First-principles data

compound & space group & system & functional & remark & result \\
\hline
(103)[010] symmetric tilt grain boundary in C11b MoSi2 & - & 0 K tensile test along the boundary normal without Poisson contraction, 36-site bicrystal, smallest width 3.2 Å, boundary separation 12 Å, cutoff energy 450 eV, strain referenced to the pristine bicrystal length, tensile positive & DFT (PBEsol) & - & normal stress (at 14.25% strain) 34.3 GPa \\
reaction HI* → H* + I* on Al-terminated γ-TiAl(110) precovered with 7.3 I per nm² & - & slab cell with a surface area of 1.37 nm² & harmonic transition-state theory on r2SCAN+rVV10//rev-vdW-DF2 & the same calculation in rev-vdW-DF2 missed its lab check on clean surfaces' barriers; the layer has a lower arrangement that the search missed; the surface itself rearranges; counts from the reactant's rearranged layer; the search may have missed a lower arrangement of the layer; may include a further rebuilding of the surface; the slab's lower magnetic state isn't used & log10 of the reaction probability per collision from the gas (300 °C, if the layer doesn't block it) -3.5 \\
zinc-blende GaAs & F$\bar{4}$3m & tungsten interstitial (W$_{i}$), charge +3, spin 3/2, about Td symmetry, nucleus: As with 4 Ga at 2.45 to 2.47 Å, 6.33 Å from the atom with the most spin, mean of 24 alike & PBEsol on HSE06 geometries & - & quadrupole coupling eQVzz/h of ⁷⁵As 11.5 MHz; net spin on the atom (in its Voronoi cell) 0.004 electrons \\
2H-MoS$_{2}$ & P6$_{3}$/mmc & phosphorus–vacancy complex (PS–VMo), 2H polytype, at the measured lattice, charge -3, atom: Mo with 5 S at 2.36 to 2.42 Å and 1 P at 2.47 Å, 2.5 Å from the defect & r2SCAN ΔSCF & such values missed their lab check, which had only other elements; an unsure alignment & core-level Mo 3d binding-energy shift (relative to the perfect crystal) -1.90 eV; initial-state part of the Mo 3d shift (relative to the perfect crystal) -1.78 eV \\
bare hexagonal La2O3(0001) & - & surface O atom (bonded to O and 3 La; 1.5 Å below the adsorbate-free surface's top heavy atom) beside reacted XeF2 (split into Xe (on La) and 2 × F (on La)), coverage 0.83 per nm² & r2SCAN ΔSCF on r2SCAN+rVV10 geometries & its lab check passed, but had no case like this; other products may be lower; a little less sure, as it converged slowly & core-level O 1s binding energy (from the vacuum level of the adsorbate-free surface, calibrated to one measured line) 536.11 eV \\
aqueous PO(OH)$_{2}$-OPO(OH)$_{2}$ + HF$_{2}$⁻ reaction (P–O cleavage, cluster model of phosphosilicate glass) & - & 3 added explicit waters, c(etchant) = 1 mol/L, along the associative path & LC-ωPBE-D3(BJ)/SMD//B3LYP-D4 & this method missed its lab check & Gibbs energy of the first intermediate relative to the separated reactants (adduct, 25 °C) 12.8 kJ/mol \\
interstitial hydrogen near the interface of amorphous SiO$_{2}$ on (010) β-Ga$_{2}$O$_{3}$ & - & 2.1 Å into the β-Ga2O3 from interface 2, bonded to 1 O at charge +1, bonded to 1 O at charge -1 & hybrid DFT (HSE06) & one site in one model; the H stays a proton, with its electrons on the stack's own atoms & net spin moment (charge state -1) 0.00 μB; length of the H atom's shortest bond, to O (charge state -1) 0.985 Å; intrinsic atomic orbital (IAO) charge of the H atom (charge state -1) 0.38 e \\
α-Al$_{2}$O$_{3}$ & - & hafnium–zinc complex (HfAl–ZnAl), charge +1, spin 1/2, about C1 symmetry, nucleus: O with 2 Al at 1.86 to 1.88 Å, 1 Hf at 2.09 Å and 1 Zn at 2.12 Å, 3.99 Å from the atom with the most spin & hybrid DFT (HSE06) & HSE06, which gave the structure, may spread the hole too far & isotropic ¹⁷O hyperfine coupling a -18.9 MHz; axial ¹⁷O hyperfine coupling b (A∥ = a + 2b) -18.1 MHz; quadrupole coupling eQVzz/h of ¹⁷O 2.93 MHz; field-gradient asymmetry η 0.71; net spin on the atom (in its Voronoi cell) 0.106 electrons; net s spin on the atom (in its PAW sphere) 0.003 electrons \\
hydrogen at an interstitial site near the junction of orthorhombic-phase HfO$_{2}$(100) and amorphous SiO$_{2}$ & - & distance to interface 1 = 1.9 Å, in a-SiO$_{2}$, CN(O) = 1 at q = +1, CN(Si) = 1 at q = -1 & hybrid DFT (HSE06) & one site in one model; shallow levels aren't counted; its depth differs with its charge & stable charge with the Fermi level at the VBM of orthorhombic HfO2 1 e; stable charge with the Fermi level at the CBM of orthorhombic HfO2 -1 e \\
Ta$_{2}$Si & I4/mcm & isolated [100] nanowire with a diameter of 0.45 nm, made, 6-atom Ta$_{4}$Si$_{2}$ repeat unit, axial transport at 300 K & PBEsol on rescaled r2SCAN geometries & not checked against measurements & ballistic conductance (Fermi level shifted by -0.2 eV) 1.99 G₀; ballistic conductance (Fermi level shifted by -0.1 eV) 2.00 G₀; ballistic conductance (Fermi level shifted by +0.1 eV) 1.87 G₀; ballistic conductance (Fermi level shifted by +0.2 eV) 2.18 G₀ \\
a single Ag adatom on Mg(0001) & - & - & r2SCAN+rVV10 & this method missed its lab check on metal adatoms & adsorption energy from the free atom (negative if bound) -2.388 eV \\
4H-SiC & - & arsenic–fluorine complex (As$_{Si}$–F$_{i}$), 4H polytype, charge 0, on the Si site with 4 C at 1.88 to 1.89 Å, atom: As with 4 C at 1.93 to 1.95 Å, part of the defect & HSE06 ΔSCF on r2SCAN geometries & such values missed their lab check & core-level As 3d binding-energy shift (relative to As on Si's site at charge +1) -0.42 eV \\
amorphous In-Zn oxide (In:Zn = 5:1) & - & O atom (bonded to 4 In and 1 Zn; 3.44 Å from the defect) at an O vacancy holding one H (charge +1; as H on metal; the missing O was bonded to 2 In and 1 Zn; nearest metals Zn at 1.9 Å, In at 2.2 Å, In at 2.5 Å, Zn at 3.2 Å and In at 3.2 Å) & HSE06 on r2SCAN geometries & such values missed their lab check; a learned potential made the glass & quadrupole coupling C_Q of ¹⁷O -2.54 MHz \\
oxygen vacancy in amorphous mixed In–La oxide, metal ratio In:La = 5:1 & - & averaged over 3 sites with 3 In and 1 La around the O site & hybrid DFT (HSE06) & a learned potential made the glass; not checked against measurements; the RPA puts such levels lower in energy; some of its traps are shallow in r2SCAN, and may ionise in a larger cell; at some sites another trap is over 1 eV lower & transition level below conduction band (+2/0, with both charges kept at one site) -0.53 eV \\
Ru$_{2}$Al$_{3}$ & I4/mmm & interstitial boron diffusion, in the (001) plane, along the fastest axis & RPBE + harmonic transition-state theory on rescaled r2SCAN geometries and vibrations & not checked against measurements & log10 of the diffusivity in m²/s (100 °C) -28.9; log10 of the diffusivity in m²/s (400 °C) -18.8; log10 of the diffusivity in m²/s (800 °C) -14.1; activation energy of diffusion (Arrhenius slope at 400 °C) 1.69 eV; log10 of the diffusion prefactor D0 in m²/s (400 °C) -6.1 \\
reaction Ti(N(CH3)2)3(Cp)* → Ti(N(CH3)2)2(Cp)* + N(CH3)2* on Si-terminated C54-TiSi2(111) precovered with 7.7 CH3 per nm² & - & slab cell with a surface area of 1.82 nm² & harmonic transition-state theory on RPBE//rev-vdW-DF2 & the surface itself rearranges; an adsorbed state may be short-lived; the barrier may be too high, as the path starts above the reactants' lowest state; the layer rearranges into a higher form than its reference, and a lower one may exist; may be too fast, as any rise to the separated fragments isn't counted; the reactant is unbound in this method, so this means little & log10 of the forward rate constant in s⁻¹ (200 °C) -23.8; log10 of the forward rate constant in s⁻¹ (300 °C) -17.6; log10 of the forward rate constant in s⁻¹ (400 °C) -13.2 \\
m-ZrO$_{2}$ & - & nickel incorporated on the zirconium sublattice (NiZr), net magnetization 2 μB (q = 0), 1 μB (q = -1) & HSE06 + one-dimensional multiphonon theory & the same atoms are lower as another defect; the host also self-traps holes; from an extrapolated curve; near or past the s-wave limit, so it only shows fast capture; such values missed their lab check badly, and real capture can be far faster & direct multiphonon capture cross-section at 300 K (hole capture at charge -1) 2.6e-13 cm²; direct multiphonon capture cross-section at 150 K (hole capture at charge -1) 5.7e-13 cm²; direct multiphonon capture cross-section at 450 K (hole capture at charge -1) 1.6e-13 cm²; direct multiphonon capture coefficient at 300 K (hole capture at charge -1) 1.7e-06 cm³/s; activation energy of the capture cross-section near 300 K (hole capture at charge -1) -0.03 eV \\
Ru(0001), with a quarter layer of O in hcp hollows (2×2) & - & band of the W-F stretch of F bonded to W (one mode per cell) at the reacting site after the step WF6 → WF5* + F*, 1.0 nm² per periodic cell & DFT (PBEsol) & the product may have lower forms & mean length of the stretching bonds 1.875 Å \\
silanol-terminated SiO$_{2}$(101) in the α-cristobalite structure, α$_{OH}$ = 4.9 OH/nm² (single silanols only) & - & reaction O-BiCl2* + Sb(SiMe3)3 → O-BiCl(Sb(SiMe3)2)* + SiMe3Cl (ligand swap with a co-reactant; following O-H* + BiCl3 → O-BiCl2* + HCl; the grafted Bi is bonded to one O of the surface), in-plane supercell area 1.63 nm² & RPBE//r2SCAN+rVV10 & not checked against measurements & adsorption energy before reaction (negative if bound) 0.37 eV; reaction energy (from the separated reactants to the separated products) -0.35 eV; reaction energy (from the separated reactants to the adsorbed products, before desorption) 0.03 eV; desorption energy of the gaseous product -0.38 eV \\
added oxygen atom in amorphous Mo$_{36}$Si$_{18}$N$_{46}$ & - & in one cell, at the most stable site, with nearby atoms Si 1.62, Si 1.64, N 2.56 Å away & DFT (r2SCAN) & a most stable site has a host atom moved to another place, and a lower one may have been missed; a learned potential made the glass & Bader charge of O -1.65 e; rough partial volume of O 2.3 Å³; change in the cell's magnetic moment on adding O 1.30 μB; largest displacement of a host atom (one of N) 3.73 Å \\
La on Hf's site in a stack of amorphous HfO2 between TiN(001) electrodes & - & 2.5 Å from the electrode's outer plane at interface 1, at a site bonded to 1 N + 5 O, 8.6×10¹³ per cm² & DFT (r2SCAN) & one site in one model & number of Bader electrons that the electrode gains from the defect -0.39; length of the La atom's shortest bond, to O 2.260 Å; Bader charge of the La atom 2.06 e \\
the reaction MoO2I* → MoOI* + O* on Mo(110) precovered with 6.2 O per nm² & - & 1.12 nm² cell & optB88-vdW//rev-vdW-DF2 & this method puts whole depositions too far uphill; the layer rearranges into a higher form than its reference, and a lower one may exist & reaction energy (each species adsorbed separately) -0.53 eV \\
wurtzite AlN & P6$_{3}$mc & osmium incorporated on the aluminum sublattice (OsAl), charge +2, spin 1/2, about Cs symmetry, nucleus: N with 1 Os at 1.94 Å and 3 Al at 1.94 to 1.95 Å, 1.94 Å from the atom with the most spin & r2SCAN on HSE06 geometries & the sign means little, as η is near 1 & quadrupole coupling eQVzz/h of ¹⁴N -2.32 MHz \\
rutile SnO$_{2}$ & - & tin vacancy (VSn), net magnetization 0 μB (q = 0), 1 μB (q = -1), metastable geometry for q = 0 & DD-r2SCAN & the same atoms are lower as another defect; a lower electronic state was found; one vibration describes it poorly; such values missed their lab check & Huang Rhys factor (charge 0, from the geometry of charge -1) 24; effective phonon energy (charge 0, along the 0/-1 configuration coordinate) 76 meV; effective phonon energy (charge -1, along the 0/-1 configuration coordinate) 36 meV \\